At the r²SCAN+rVV10 level, triclinic Ca5CAs2 (P-1) shows a crystal density of 3.02 g/cc, a decomposition energy ΔEd (compound minus competing phases) of 69 meV per atom and a cohesive energy Ec of 3.99 eV/atom.
At the r²SCAN level, tetragonal SnCuCaS2 (P4/nmm) shows a crystal density of 4.35 g/cc, a decomposition energy ΔEd (compound minus competing phases) of 280 meV per atom, a cohesive energy Ec of 3.93 eV/atom and a D(EF) of 0.21 per eV per atom.
At the r²SCAN+U level, monoclinic CoYSr2O5 (P21) shows a crystal density of 5.27 g/cc and a decomposition energy ΔEd (compound minus competing phases) of 52 meV per atom.
According to r²SCAN+rVV10, orthorhombic AgRuO5P (Pmc21) has a crystal density of 5.78 g/cc, a decomposition energy ΔEd (compound minus competing phases) of 78 meV per atom and a cohesive energy Ec of 4.93 eV/atom.